Computed values

Q: What does hybrid DFT (HSE06) give for monoclinic NbHfYO<sub>6</sub> (Pc, #7)?
A: The calculated electronic band gap is 4.96 eV.